| formula | symmetry | functional | N(E) within ~0.2 eV of E$_F$ [states/eV per atom] |
|---|---|---|---|
| W$_3$Si$_4$ | I4/mmm, #139 | PBEsol | 0.166 |
| NaRhCl$_6$ | R$\bar{3}$, #148 | r2SCAN | 0.974 |